Simulation summary

| Formula | Symmetry | Case | Method | Theoretical smallest valence-to-conduction band gap at the same k-point [eV] |
|---|---|---|---|---|
| Cs2PtF4Cl2 | I4/mmm | (100) slab, slab thickness = 3.5 Å | HSE06 | 3.954 |